Simulation summary

PBE0-D3(BJ)/SMD//B3LYP-D4 with no outer waters and a literature proton hydration energy gives the reaction [Hg(C₂H₅NO₂)(OH)]⁺ + H₂O = [Hg(C₂H₄NO₂)(OH)(H₂O)] + H⁺ in water (ligand, in any protonation state: glycinate) (remark: the same calculation in ωB97M-V/SMD missed its lab check; the method's mean absolute error on like measurements is 4.1 log units) a dissociation constant (pKa, 25 °C) of 3.7. rev-vdW-DF2 predicts that the band of the skeletal bend at N bonded to two C and Hf (mixed with the skeletal bend at Hf bonded to N and four O; one mode per cell) at the reacting site before the step O-Hf(NEtMe)(OH)2* + H2O → O-Hf(OH)3* + HNEtMe (earlier: Hf(NEtMe)4 binds at O-H and loses NEtMe as HNEtMe, then H2O replaces the grafted group's NEtMe with OH, releasing HNEtMe (twice)) on alpha-cristobalite SiO₂ (101) surface carrying 4.9 × 10¹⁴ single silanols/cm² (A_cell = 1.6 nm²) (remark: not checked against measurements) has a per-cell infrared absorption intensity for light polarized normal to the surface of 20 km/mol. r²SCAN+rVV10 gives the reaction Si-Si + HCl → Si-Cl + H-Si of one molecule with one Si-Si bond in amorphous SiO_x network with stoichiometry x = 1.75 (represented by Si₄₀O₇₀) (one 2.3-Å bond chosen because its product lies low, the Si under attack bonded to 3 O and 1 Si, the departing Si to 3 O and 1 Si at 110°, 110° and 111° to that bond) (remark: the glass is a bond-switching model) a ZPVE contribution to the reactant-complex energy (w.r.t. the infinitely separated molecule and glass) of 0.04 eV and a ZPE-corrected minus uncorrected reaction energy (both measured from the free gas and the empty glass) of 0.13 eV. PBE0-D4//rev-vdW-DF2 predicts that solid Cr(C7H9O2)3 (C7H9O2 has SMILES CC(=O)C1=C([O-])CCC1) (molecular solid, P21/c, 4 f.u. per primitive cell, assumed isostructural with the aluminum analogue) (remark: the same calculation in rev-vdW-DF2 missed its lab check on differences between like compounds) has a sublimation energy at 0 K without ZPE of 168.1 kJ/mol, a sublimation enthalpy at 298 K, estimated as the static lattice energy magnitude minus 2RT of 163.1 kJ/mol and a static sublimation energy (D4 dispersion term only) of 180.5 kJ/mol. HISS predicts that In_Si defect near the interface between amorphous SiO₂ and the amorphous InGaZnO₄ beneath it (4-coordinated site (all O) in amorphous SiO₂, 0.2 Å away from interface 1) (remark: one site in one model; shallow levels aren't counted; a charge may be bound only by the small cell) has an equilibrium trap charge state with EF at Ev of a-InGaZnO₄ of 1 e and a thermodynamically stable charge state for EF at the a-InGaZnO₄ CBM of -1 e. r²SCAN on r²SCAN+rVV10 geometries gives a C atom (bonded to H, O and 2 C) of intact adsorbed AlMe2(OiPr) on (111) face of TiN with NH filling all positions of the missing next nitrogen layer (coverage 1.08 × 10¹⁴ cm⁻²) (remark: an idealized termination; the hole is probably overscreened in this small cell) a Bader charge of C with the core hole (hole charge included) of -0.52 e and a Bader electrons gained by the adsorbate upon core-hole creation (overestimates the charge transfer) of 0.34. r²SCAN+rVV10 predicts that Gd-doped monoclinic ZrO₂ (P21/c) with Gd on 12.5% of cation sites and charge-compensating vacancies on 3.12% of O sites (in-plane cell vectors of the polar phase's (001) plane scaled by +2% biaxial strain, own orientation of lowest energy, one special quasi-random Zr₂₈Gd₄O₆₂ cell) (remark: not checked against measurements) has a min(apc, bpc, cpc) of 5.188 Å, an intermediate pseudocubic lattice parameter of 5.212 Å and a pseudocubic long-axis length of 5.399 Å. r²SCAN on HSE06 geometries gives the F_N–Mn_Ga complex in GaN (gallium nitride) (charge -1, spin 5/2, about C1 symmetry, nucleus: Ga with 3 N at 2.00 to 2.06 Å, 3.08 Å from the atom with the most spin) (remark: the isotropic part lacks core polarization; in a test radical the isotropic part was over 25% off the all-electron value) an isotropic hf interaction constant a of ⁶⁹Ga of -9.94 MHz and a dipolar hyperfine coupling T(⁶⁹Ga) (A∥ = A_iso + 2T) of 0.94 MHz. r²SCAN ΔSCF on r²SCAN+rVV10 geometries predicts that a C atom (bonded to H, O and C, and to 2 W of the surface) of intact adsorbed benzaldehyde on bare W(110) (coverage 0.88 per nm²) (remark: not checked against measurements) has a core-level C 1s binding-energy shift (relative to C bonded to H, O and C in gaseous benzaldehyde, after adding the adsorbate-free surface's work function) of -2.28 eV, an initial-state part of the C 1s shift (relative to C bonded to H, O and C in gaseous benzaldehyde, after adding the adsorbate-free surface's work function) of 1.11 eV and a final-state (screening) part of the C 1s shift (relative to C bonded to H, O and C in gaseous benzaldehyde, after adding the adsorbate-free surface's work function) of -3.39 eV. r²SCAN gives the N_O defect in o-hafnium oxide (space group Pca2₁) (O site type: 4 × Hf at mean 2.18 Å, spin polarization 0 μB at q = +7 and 1 μB at q = +6) (remark: it has rearranged away from the named sites; one charge is never the lowest (negative U); an unsure charge correction; a lower structure may be missing; from an extrapolated curve; such values missed their lab check) a Franck–Condon relaxation energy in charge state +7 after a vertical transition from charge state +6 of 2.07 eV and a Franck–Condon relaxation energy in charge state +6 after a vertical transition from charge state +7 of 4.34 eV. ωB97X-D3(BJ) predicts that gaseous CoCp(CO)(SMe2)⁻ (doublet, in loosely held pieces, anion of: carbonyl(cyclopentadienyl)(dimethyl sulfide)cobalt) has a zero-point energy EZP of 4.561 eV. RPBE//rev-vdW-DF2 gives the reaction N2O* → NO* + N* on Rh(111) precovered with 1.3 hfac per nm² (1.57 nm² cell, hfac: hexafluoroacetylacetonate) (remark: not checked against measurements) a reaction energy relative to isolated adsorbed species, without coadsorbate interactions of -1.82 eV.